Relaxed structures from a DFT study of these cases:
- an N vacancy with added 2 H near the interface of SiO2 on the polar faces of GaN
- an N vacancy near the interface of SiO2 on the polar faces of GaN

They can include metastable forms and reference structures, such as a clean host or a free molecule. Learned potentials proposed many of the starting structures, and made any amorphous part.

A periodic cell (Ga79H8N74O73Si33, charge +2, net moment 1 μB), relaxed in r2SCAN:
267
Lattice="11.4786 0 0 -0.4415 11.4701 0 0.483 -0.349 25.1699" pbc="T T T"
N 8.444 7.242 0.519
N 2.28 8.888 0.452
N 4.581 11.151 0.6
N 9.364 4.219 0.713
N 3.207 5.775 0.722
N 0.101 6.517 0.726
N 5.397 8.055 0.691
N 6.232 4.923 0.757
N 10.693 9.601 0.839
N 7.708 10.389 0.838
N 1.865 0.493 0.873
N 10.301 1.226 0.915
N 7.181 1.964 0.9
N 0.996 3.508 0.859
N 4.092 2.768 0.98
Ga 4.056 9.39 1.211
Ga 3.705 0.923 1.334
Ga 7.998 5.471 1.266
Ga 1.863 7.1 1.263
Ga 10.237 7.773 1.251
Ga 7.184 8.587 1.322
Ga 1.009 10.126 1.335
Ga 6.743 0.15 1.37
Ga 8.961 2.467 1.434
Ga 2.746 4.042 1.443
Ga 11.106 4.776 1.361
Ga 4.98 6.246 1.369
Ga 0.547 1.747 1.507
Ga 5.866 3.225 1.526
Ga 9.438 10.928 1.491
N 4.074 9.363 3.226
N 6.738 0.166 3.345
N 3.665 0.936 3.335
N 11.134 4.767 3.327
N 8.046 5.537 3.27
N 4.968 6.303 3.32
N 1.884 7.091 3.254
N 10.236 7.82 3.253
N 7.176 8.58 3.288
N 1.007 10.113 3.303
N 0.569 1.728 3.434
N 8.938 2.477 3.396
N 5.857 3.233 3.446
N 2.751 4.028 3.385
N 9.404 10.891 3.423
Ga 3.198 5.823 3.95
Ga 0.109 6.566 3.89
Ga 8.495 7.303 3.929
Ga 5.396 8.096 3.908
Ga 2.334 8.854 3.93
Ga 10.724 9.585 3.942
Ga 4.53 11.125 3.947
Ga 1.899 0.428 3.957
Ga 10.277 1.215 4.02
Ga 7.18 1.943 4.005
Ga 4.07 2.726 3.99
Ga 0.985 3.523 4.003
Ga 9.366 4.278 3.954
Ga 6.297 5.042 3.966
Ga 7.622 10.364 3.955
N 1.884 0.439 5.927
N 9.372 4.277 5.917
N 6.282 5.048 5.928
N 3.212 5.825 5.914
N 0.12 6.57 5.873
N 8.498 7.317 5.92
N 5.409 8.099 5.901
N 2.337 8.862 5.911
N 10.732 9.607 5.911
N 7.625 10.375 5.927
N 4.535 11.135 5.933
N 10.282 1.21 5.982
N 7.171 1.962 5.958
N 4.069 2.745 5.954
N 0.985 3.519 5.951
Ga 3.645 0.948 6.532
Ga 8.94 2.491 6.541
Ga 5.848 3.259 6.54
Ga 2.748 4.05 6.542
Ga 11.137 4.799 6.533
Ga 8.043 5.524 6.545
Ga 1.875 7.078 6.534
Ga 10.283 7.833 6.513
Ga 7.17 8.602 6.525
Ga 1.01 10.132 6.543
Ga 9.401 10.874 6.537
Ga 6.746 0.176 6.556
Ga 0.584 1.729 6.565
Ga 4.97 6.322 6.559
Ga 4.094 9.358 6.559
N 6.763 0.181 8.536
N 3.647 0.963 8.5
N 8.933 2.485 8.492
N 5.843 3.272 8.508
N 2.733 4.082 8.493
N 11.127 4.805 8.489
N 8.031 5.508 8.525
N 1.872 7.081 8.492
N 10.275 7.848 8.495
N 7.188 8.604 8.528
N 1.018 10.148 8.524
N 9.412 10.871 8.507
N 0.604 1.742 8.56
N 4.986 6.334 8.557
N 4.11 9.363 8.574
Ga 10.272 1.213 9.046
Ga 8.521 7.296 8.96
Ga 7.168 1.996 9.113
Ga 4.043 2.788 9.051
Ga 0.981 3.583 9.15
Ga 9.395 4.25 9.143
Ga 0.11 6.569 9.145
Ga 2.3 8.839 9.132
Ga 4.539 11.192 9.099
Ga 1.918 0.44 9.165
Ga 6.26 5.027 9.208
Ga 3.204 5.839 9.184
Ga 5.451 8.092 9.168
Ga 10.744 9.614 9.158
Ga 7.662 10.38 9.16
N 3.983 2.831 10.948
O 8.282 7.149 10.933
N 10.305 1.232 10.978
H 7.347 7.431 10.956
N 7.137 2.035 11.091
N 9.386 4.208 11.078
N 3.22 5.867 11.118
N 0.09 6.595 11.061
N 2.321 8.847 11.095
N 10.813 9.644 11.122
N 7.712 10.463 11.133
N 4.523 11.215 11.095
N 0.927 3.608 11.153
N 1.949 0.483 11.289
N 6.204 5.012 11.265
N 5.49 8.138 11.321
Ga 0.564 1.783 11.429
Ga 4.048 9.415 11.44
Ga 6.744 0.297 11.694
Ga 3.744 1.118 11.728
Ga 8.961 2.433 11.693
Ga 5.705 3.177 11.704
Ga 9.524 10.945 11.701
Ga 2.723 4.091 11.784
Ga 8.016 5.317 11.755
Ga 1.863 7.055 11.845
Ga 11.078 4.902 11.95
Ga 10.48 7.919 11.933
Ga 1.074 10.135 11.908
Ga 4.895 6.305 12.002
Ga 6.851 9.163 12.204
O 4.953 1.964 13.169
H 2.768 4.006 13.305
O 6.12 10.723 13.273
O 8.818 1.867 13.414
O 8.461 5.661 13.441
H 1.677 6.914 13.358
O 10.048 11.247 13.417
O 1.384 9.675 13.633
O 4.872 6.362 13.819
O 7.479 8.941 14.019
Si 9.936 5.381 14.091
Si 9.65 0.819 14.324
H 8.061 8.345 14.519
Si 6.88 10.408 14.696
Si 4.978 2.415 14.767
O 6.164 3.547 14.785
O 3.256 8.11 14.859
Si 2.313 9.436 14.92
O 9.993 4.021 14.966
O 3.342 10.712 14.975
O 8.504 -0.087 15.085
Si 3.976 6.675 15.14
O 3.535 2.952 15.236
O 10.005 6.58 15.237
O 2.832 5.512 15.336
O 10.647 1.548 15.365
O 0.97 3.507 15.621
O 5.388 1.153 15.691
O 5.793 10.157 15.821
Si 10.908 3.064 15.899
Si 2.494 4.022 15.896
O 7.63 5.635 15.943
Si 6.901 4.174 16.109
Si 4.474 11.111 16.06
O 1.492 9.379 16.287
Si 8.84 6.656 16.379
O 4.88 6.762 16.519
O 8.415 8.253 16.493
O 7.91 3.06 16.683
O 10.512 9.822 16.899
O 5.698 4.383 17.173
O 10.38 3.147 17.441
O 2.662 4.028 17.476
Si 9.053 9.428 17.477
Si 0.514 9.535 17.54
O 3.966 10.882 17.55
O 8.01 10.652 17.648
Si 5.369 5.849 17.805
O 9.307 6.249 17.861
Si 8.849 2.98 18.017
O 0.528 8.155 18.396
O 0.979 10.781 18.48
O 6.741 6.296 18.598
O 8.615 1.565 18.742
Si 7.976 0.091 18.935
Si 2.796 4.804 18.879
O 4.16 5.697 18.86
O 6.385 0.133 19.043
O 8.396 4.166 19.039
Si 8.25 5.788 19.028
O 9.347 8.952 18.99
Si 4.81 -0.201 19.087
O 1.531 5.778 19.114
O 4.027 1.17 19.413
Si 1.038 7.227 19.631
O 2.863 3.619 19.95
Si 1.171 -0.203 20.022
O 3.991 10.008 20.041
O 1.613 1.333 20.297
O 2.318 7.948 20.302
Si 9.422 9.932 20.305
O 8.097 10.854 20.283
O 10.647 10.985 20.325
Si 3.071 2.081 20.361
O 8.696 6.435 20.429
O 11.298 6.983 20.692
Si 2.842 9.324 20.976
O 1.603 10.363 21.031
Si 9.82 7.227 21.3
O 9.536 8.819 21.447
O 3.842 2.224 21.769
O 5.339 0.087 22.309
O 3.229 8.962 22.513
Si 4.799 1.5 22.836
O 9.656 6.7 22.844
O 5.742 8.986 23.396
O 4.915 4.507 23.505
O 1.094 7.669 23.525
O 9.755 2.241 23.634
O 6.014 2.263 23.6
O 8.35 4.426 23.645
O 11.069 4.582 23.558
O 2.319 5.072 23.563
O 1.122 1.227 23.745
O 6.969 6.591 23.662
O 7.782 -0.225 23.796
O 4.268 6.944 23.81
Si 2.255 8.727 23.807
O 8.35 8.657 23.809
Ga 5.593 10.728 23.75
O 9.911 10.681 23.818
Ga 0.748 5.913 23.928
Si 8.525 7.07 23.942
O 1.592 10.22 23.893
O 3.71 0.998 24.001
Ga 6.59 4.03 23.971
Ga 10.853 0.92 24.105
Si 9.779 3.783 24.054
Si 3.768 5.415 24.089
Si 5.729 7.589 24.084
Si 8.444 10.193 24.23
Si 2.291 0.293 24.281
H 7.637 1.589 25.043
H 1.49 3.104 25.005
H 11.128 9.375 24.991
H 4.663 2.453 25.135

A periodic cell (Ga79H8N74O73Si33, charge +2, net moment 1 μB), relaxed in r2SCAN:
267
Lattice="11.4786 0 0 -0.4415 11.4701 0 0.483 -0.349 25.1699" pbc="T T T"
N 8.421 7.234 0.51
N 2.26 8.88 0.468
N 4.551 11.138 0.627
N 9.336 4.214 0.728
N 3.176 5.764 0.746
N 0.077 6.512 0.741
N 5.366 8.034 0.719
N 6.199 4.91 0.773
N 10.671 9.591 0.849
N 7.681 10.37 0.848
N 1.844 0.487 0.871
N 10.272 1.218 0.929
N 7.149 1.953 0.918
N 0.966 3.499 0.876
N 4.06 2.754 0.993
Ga 4.029 9.376 1.238
Ga 7.965 5.466 1.268
Ga 1.837 7.093 1.285
Ga 10.208 7.764 1.26
Ga 7.156 8.57 1.332
Ga 0.987 10.119 1.341
Ga 6.718 0.136 1.386
Ga 3.675 0.912 1.361
Ga 8.931 2.459 1.443
Ga 11.078 4.771 1.376
Ga 4.948 6.229 1.397
Ga 0.522 1.732 1.516
Ga 5.831 3.214 1.544
Ga 2.716 4.03 1.462
Ga 9.41 10.916 1.498
N 11.099 4.756 3.346
N 8.002 5.528 3.279
N 1.847 7.079 3.282
N 10.202 7.806 3.27
N 7.135 8.565 3.302
N 4.036 9.348 3.255
N 0.977 10.1 3.313
N 6.7 0.149 3.36
N 3.629 0.926 3.36
N 0.537 1.71 3.446
N 8.9 2.464 3.405
N 2.716 4.018 3.403
N 4.925 6.288 3.35
N 9.37 10.875 3.432
N 5.813 3.223 3.468
Ga 0.073 6.554 3.915
Ga 8.455 7.291 3.939
Ga 5.355 8.08 3.935
Ga 1.864 0.409 3.981
Ga 10.24 1.201 4.026
Ga 7.138 1.929 4.011
Ga 4.026 2.716 4.021
Ga 0.952 3.507 4.014
Ga 9.323 4.267 3.956
Ga 6.255 5.03 3.991
Ga 3.155 5.808 3.983
Ga 2.295 8.842 3.959
Ga 10.695 9.574 3.953
Ga 7.587 10.349 3.965
Ga 4.492 11.112 3.971
N 9.316 4.265 5.918
N 0.076 6.551 5.913
N 8.449 7.307 5.931
N 5.355 8.079 5.936
N 2.291 8.845 5.946
N 10.705 9.592 5.924
N 7.585 10.358 5.935
N 1.845 0.411 5.95
N 10.238 1.192 5.986
N 7.115 1.944 5.96
N 4.01 2.74 5.99
N 0.952 3.497 5.958
N 6.228 5.037 5.962
N 3.155 5.808 5.955
N 4.489 11.121 5.958
Ga 8.884 2.472 6.531
Ga 11.089 4.755 6.527
Ga 10.229 7.827 6.514
Ga 7.119 8.591 6.538
Ga 9.366 10.851 6.542
Ga 6.705 0.159 6.568
Ga 3.598 0.936 6.567
Ga 0.545 1.708 6.572
Ga 5.797 3.238 6.558
Ga 2.688 4.042 6.606
Ga 7.995 5.516 6.556
Ga 4.907 6.303 6.603
Ga 1.834 7.07 6.579
Ga 4.043 9.349 6.595
Ga 0.973 10.115 6.596
N 6.724 0.159 8.542
N 3.598 0.959 8.533
N 0.561 1.713 8.541
N 8.866 2.464 8.467
N 5.787 3.243 8.522
N 11.069 4.732 8.472
N 7.974 5.514 8.549
N 10.207 7.844 8.508
N 7.125 8.596 8.536
N 9.39 10.831 8.507
N 2.651 4.088 8.582
N 4.891 6.306 8.624
N 1.806 7.079 8.564
N 4.049 9.356 8.61
N 0.989 10.126 8.599
Ga 10.227 1.198 9.003
Ga 0.007 6.514 9.04
Ga 8.457 7.306 8.969
Ga 7.119 1.968 9.134
Ga 3.984 2.785 9.091
Ga 9.329 4.218 9.123
Ga 4.501 11.192 9.124
Ga 1.864 0.45 9.226
Ga 0.897 3.506 9.231
Ga 6.2 4.992 9.202
Ga 5.385 8.082 9.189
Ga 2.268 8.824 9.235
Ga 10.715 9.587 9.212
Ga 7.636 10.373 9.168
Ga 3.106 5.843 9.306
H 7.102 7.065 10.778
N 10.215 1.201 10.885
N 11.404 6.418 10.939
N 3.926 2.86 10.985
N 9.304 4.158 11.046
O 8.044 7.184 11.013
N 7.088 1.986 11.105
H 0.931 6.357 11.086
N 7.739 10.397 11.137
N 4.53 11.252 11.112
N 0.825 3.49 11.24
N 6.164 4.962 11.241
N 2.393 8.898 11.246
N 10.848 9.588 11.223
N 1.924 0.506 11.294
N 5.461 8.099 11.275
N 3.094 5.911 11.359
Ga 4.16 9.469 11.49
Ga 6.779 0.219 11.748
Ga 0.405 1.639 11.708
Ga 8.899 2.378 11.667
Ga 5.664 3.127 11.738
Ga 9.549 10.944 11.677
Ga 3.718 1.129 11.754
Ga 7.959 5.232 11.783
Ga 2.61 4.026 11.882
Ga 10.956 4.767 11.951
Ga 4.929 6.267 11.974
Ga 7.13 8.817 12.021
Ga 1.102 10.21 11.957
Ga 10.754 7.845 12.118
Ga 2.261 7.355 12.419
H 0.828 7.323 13.137
O 11.009 0.348 13.161
O 4.875 2.001 13.202
O 8.939 1.938 13.435
H 2.627 3.809 13.389
O 6.189 11.11 13.433
O 8.366 5.433 13.48
O 1.427 9.869 13.72
O 4.959 6.236 13.794
O 7.443 8.837 13.779
Si 9.871 5.36 14.089
Si 9.869 0.901 14.252
O 3.1 7.911 14.315
Si 7.129 10.294 14.468
O 8.559 11.063 14.684
Si 4.998 2.391 14.81
O 6.165 3.547 14.786
Si 2.432 9.397 14.865
O 3.691 10.401 14.944
O 10.047 4.071 15.032
Si 3.979 6.597 15.014
O 9.942 6.649 15.116
O 2.807 5.481 15.192
O 3.576 2.943 15.343
O 10.643 1.579 15.488
O 5.395 1.113 15.703
O 0.995 3.474 15.656
O 6.204 10.232 15.8
Si 2.501 4.027 15.893
O 7.541 5.815 15.867
Si 10.924 3.106 15.977
Si 6.877 4.322 16.05
Si 4.783 10.995 16.012
Si 8.781 6.84 16.256
O 1.767 9.147 16.289
O 4.738 6.921 16.423
O 8.49 8.44 16.458
O 7.907 3.265 16.688
O 10.767 9.756 16.81
O 5.634 4.57 17.069
Si 9.256 9.552 17.389
O 10.38 3.256 17.502
O 2.622 4.242 17.451
Si 0.719 9.391 17.507
O 4.21 10.719 17.486
O 8.376 10.907 17.567
Si 5.339 6.031 17.72
O 9.262 6.363 17.729
Si 8.825 3.157 18.033
O 0.649 8.01 18.352
O 1.215 10.627 18.445
O 6.715 6.487 18.486
O 8.553 1.755 18.761
O 4.167 5.882 18.81
Si 8.162 0.195 18.874
Si 2.895 4.867 18.899
Si 8.227 5.972 18.93
O 9.51 9.072 18.918
O 6.583 -0.015 18.975
O 8.363 4.352 19.035
Si 4.567 11.146 19.025
O 4.252 1.071 19.344
O 1.611 5.713 19.373
Si 1.087 7.204 19.701
O 3.212 3.588 19.799
Si 1.381 -0.192 19.925
O 1.793 1.373 20.039
O 4.154 9.921 20.024
Si 3.282 2.039 20.218
Si 9.592 10.022 20.247
O 8.323 11.011 20.23
O 8.667 6.638 20.326
O 2.313 8.023 20.348
O 10.87 11.008 20.268
O 11.293 7.018 20.699
Si 2.961 9.359 20.992
O 1.837 10.523 21.032
Si 9.808 7.316 21.264
O 9.614 8.922 21.414
O 3.908 2.167 21.696
O 5.329 0.039 22.34
O 3.267 8.966 22.544
Si 4.802 1.471 22.828
O 9.593 6.723 22.779
O 5.736 8.971 23.442
O 4.879 4.475 23.534
O 1.104 7.663 23.522
O 6.011 2.24 23.599
O 9.742 2.249 23.644
O 11.023 4.617 23.572
O 2.292 5.049 23.585
O 8.321 4.429 23.664
O 6.94 6.58 23.676
O 7.758 -0.226 23.823
O 1.094 1.22 23.754
O 4.244 6.921 23.828
Si 2.26 8.724 23.811
O 8.338 8.656 23.793
Ga 5.573 10.71 23.794
O 9.891 10.679 23.84
Ga 0.734 5.917 23.941
Si 8.499 7.067 23.922
O 1.588 10.214 23.889
O 3.68 1.021 23.981
Ga 6.564 4.009 23.982
Ga 10.828 0.919 24.117
Si 9.753 3.789 24.067
Si 3.74 5.395 24.113
Si 5.702 7.568 24.113
Si 8.422 10.185 24.238
Si 2.275 0.292 24.274
H 1.464 3.097 25.022
H 11.105 9.366 25.001
H 7.598 1.577 25.061
H 4.62 2.433 25.147

A periodic cell (Ga79H8N74O73Si33, charge +2, net moment 1 μB), relaxed in r2SCAN:
267
Lattice="11.4786 0 0 -0.4415 11.4701 0 0.483 -0.349 25.1699" pbc="T T T"
N 8.417 7.238 0.513
N 2.256 8.881 0.467
N 4.547 11.139 0.629
N 9.332 4.217 0.729
N 3.17 5.765 0.748
N 0.072 6.514 0.743
N 5.362 8.036 0.719
N 6.195 4.913 0.772
N 7.679 10.372 0.848
N 1.841 0.488 0.872
N 10.269 1.22 0.933
N 7.146 1.956 0.919
N 0.961 3.503 0.879
N 10.668 9.595 0.85
N 4.054 2.756 0.993
Ga 4.024 9.376 1.239
Ga 7.961 5.469 1.269
Ga 1.831 7.096 1.288
Ga 10.206 7.768 1.263
Ga 7.151 8.573 1.333
Ga 0.985 10.121 1.345
Ga 6.715 0.137 1.386
Ga 3.671 0.913 1.363
Ga 8.928 2.463 1.447
Ga 11.073 4.774 1.38
Ga 4.943 6.231 1.398
Ga 0.52 1.736 1.517
Ga 5.825 3.216 1.541
Ga 2.711 4.033 1.467
Ga 9.407 10.918 1.501
N 8 5.533 3.278
N 1.841 7.083 3.285
N 10.199 7.813 3.27
N 7.131 8.57 3.298
N 4.029 9.35 3.255
N 0.973 10.105 3.318
N 6.694 0.15 3.358
N 3.623 0.929 3.363
N 0.537 1.718 3.447
N 8.896 2.471 3.41
N 2.71 4.021 3.409
N 11.094 4.761 3.351
N 4.92 6.292 3.35
N 9.367 10.88 3.436
N 5.806 3.227 3.463
Ga 0.066 6.56 3.922
Ga 8.452 7.3 3.936
Ga 5.353 8.086 3.935
Ga 1.858 0.414 3.987
Ga 10.241 1.207 4.024
Ga 7.13 1.931 4.003
Ga 4.021 2.719 4.023
Ga 0.946 3.513 4.021
Ga 9.319 4.276 3.964
Ga 6.253 5.034 3.985
Ga 3.15 5.813 3.987
Ga 2.29 8.844 3.964
Ga 10.691 9.578 3.96
Ga 7.582 10.352 3.967
Ga 4.485 11.113 3.971
N 7.104 1.946 5.948
N 9.313 4.279 5.934
N 0.067 6.559 5.919
N 8.447 7.322 5.919
N 5.356 8.088 5.932
N 10.7 9.598 5.932
N 7.58 10.365 5.935
N 1.836 0.421 5.959
N 10.244 1.204 5.983
N 4.006 2.742 5.993
N 0.944 3.509 5.969
N 6.23 5.043 5.951
N 3.149 5.814 5.959
N 2.283 8.847 5.953
N 4.477 11.119 5.957
Ga 8.875 2.47 6.505
Ga 11.09 4.771 6.542
Ga 10.217 7.833 6.533
Ga 7.121 8.595 6.548
Ga 9.361 10.866 6.535
Ga 6.692 0.161 6.56
Ga 3.592 0.937 6.572
Ga 0.544 1.723 6.591
Ga 5.797 3.248 6.55
Ga 2.686 4.045 6.608
Ga 7.987 5.548 6.554
Ga 4.91 6.31 6.593
Ga 1.823 7.072 6.588
Ga 4.039 9.344 6.599
Ga 0.969 10.121 6.602
N 8.846 2.456 8.437
N 6.699 0.161 8.53
N 3.588 0.954 8.538
N 5.791 3.257 8.514
N 11.06 4.747 8.511
N 7.966 5.553 8.545
N 10.196 7.85 8.514
N 7.127 8.609 8.54
N 9.382 10.868 8.495
N 0.565 1.744 8.575
N 2.655 4.084 8.582
N 4.906 6.31 8.59
N 1.79 7.066 8.577
N 4.04 9.339 8.616
N 0.988 10.132 8.609
Ga 10.225 1.228 9.008
Ga 9.283 4.219 9.022
Ga 7.103 1.964 9.118
Ga 3.994 2.779 9.073
Ga -0.009 6.522 9.088
Ga 8.442 7.334 9.076
Ga 7.626 10.393 9.148
Ga 4.483 11.174 9.124
Ga 6.208 5.01 9.2
Ga 5.4 8.069 9.201
Ga 2.26 8.812 9.233
Ga 10.695 9.612 9.186
Ga 1.856 0.455 9.252
Ga 0.907 3.543 9.273
Ga 3.135 5.842 9.278
N 10.219 1.28 10.893
N 3.978 2.82 10.966
N 9.193 4.139 10.954
N 11.381 6.623 11.028
N 7.076 1.953 11.086
H 0.71 7.245 11.064
O 8.383 7.324 11.086
N 7.722 10.408 11.108
N 4.495 11.206 11.11
H 10.171 4.267 11.191
N 6.254 4.964 11.232
N 5.46 8.093 11.244
N 10.764 9.631 11.179
N 1.9 0.488 11.335
N 0.866 3.593 11.327
N 3.24 5.864 11.26
N 2.346 8.813 11.284
Ga 4.131 9.423 11.504
Ga 9.515 11.008 11.643
Ga 6.751 0.178 11.723
Ga 8.846 2.371 11.687
Ga 5.71 3.129 11.735
Ga 8.028 5.452 11.695
Ga 3.719 1.101 11.762
Ga 0.407 1.685 11.756
Ga 2.753 4.027 11.844
Ga 5.028 6.27 11.928
Ga 10.179 7.917 11.93
Ga 7.178 8.724 11.889
Ga 1.022 10.144 11.978
Ga 0.143 5.181 12.388
Ga 2.371 7.192 12.379
O 10.985 0.363 13.156
O 4.875 1.994 13.189
H 1.279 6.41 13.239
O 8.914 1.944 13.45
H 2.739 3.926 13.368
O 8.533 5.481 13.388
O 6.171 11.174 13.434
O 7.403 8.845 13.676
O 1.342 9.728 13.724
O 4.938 6.201 13.758
Si 9.942 5.387 14.15
Si 9.838 0.885 14.252
O 3.121 7.882 14.335
Si 7.096 10.277 14.406
O 8.532 11.039 14.664
Si 5.002 2.36 14.798
O 6.175 3.514 14.782
Si 2.396 9.342 14.859
O 3.619 10.4 14.919
O 10.057 4.037 15
Si 4.002 6.574 15.011
O 2.841 5.454 15.247
O 9.99 6.638 15.197
O 3.576 2.91 15.329
O 10.622 1.554 15.493
O 0.996 3.456 15.62
O 5.386 1.079 15.689
O 6.159 10.17 15.735
O 7.574 5.767 15.828
Si 2.51 3.987 15.899
Si 10.928 3.078 15.967
Si 6.889 4.284 16.044
Si 4.753 10.957 15.974
Si 8.775 6.814 16.282
O 1.748 9.107 16.296
O 4.785 6.895 16.409
O 8.46 8.407 16.458
O 7.921 3.233 16.686
O 10.738 9.733 16.804
O 5.65 4.537 17.062
Si 9.226 9.528 17.38
O 10.39 3.25 17.492
O 2.597 4.146 17.467
Si 0.693 9.373 17.502
O 4.204 10.687 17.461
O 8.337 10.877 17.553
Si 5.34 5.995 17.712
O 9.245 6.336 17.753
Si 8.836 3.129 18.033
O 0.617 8.004 18.365
O 1.19 10.619 18.426
O 6.707 6.443 18.498
O 8.572 1.723 18.754
O 4.144 5.842 18.774
Si 8.14 0.172 18.865
Si 2.871 4.83 18.89
O 9.476 9.045 18.909
O 6.557 -0.005 18.963
O 8.365 4.314 19.043
Si 8.217 5.935 18.954
Si 4.542 11.135 18.998
O 4.216 1.057 19.312
O 1.59 5.695 19.338
Si 1.075 7.184 19.696
O 3.182 3.576 19.825
Si 1.354 -0.213 19.913
O 1.772 1.349 20.046
O 4.129 9.916 20.008
Si 3.262 2.018 20.214
Si 9.567 9.998 20.235
O 8.289 10.976 20.221
O 10.838 10.994 20.243
O 8.659 6.602 20.346
O 2.315 7.989 20.337
O 11.289 6.991 20.705
Si 2.943 9.338 20.978
O 1.799 10.481 21.014
Si 9.805 7.295 21.271
O 9.607 8.901 21.404
O 3.907 2.139 21.682
O 5.325 0.027 22.343
O 3.255 8.954 22.53
Si 4.802 1.461 22.824
O 9.594 6.719 22.791
O 5.729 8.968 23.441
O 4.872 4.47 23.538
O 1.095 7.665 23.525
O 6.01 2.238 23.588
O 9.738 2.248 23.647
O 11.02 4.614 23.573
O 2.286 5.052 23.587
O 8.316 4.425 23.664
O 6.938 6.581 23.678
O 7.756 -0.225 23.824
O 1.092 1.221 23.757
O 4.241 6.919 23.828
Si 2.255 8.724 23.806
O 8.335 8.659 23.791
Ga 5.572 10.706 23.799
O 9.889 10.68 23.84
Ga 0.727 5.918 23.944
Si 8.495 7.071 23.927
O 1.593 10.218 23.884
O 3.678 1.024 23.981
Ga 6.559 4.006 23.981
Ga 10.826 0.92 24.121
Si 9.749 3.788 24.069
Si 3.734 5.394 24.116
Si 5.698 7.567 24.114
Si 8.42 10.187 24.239
Si 2.274 0.294 24.275
H 1.46 3.104 25.025
H 11.103 9.37 25.002
H 7.599 1.578 25.062
H 4.605 2.435 25.146
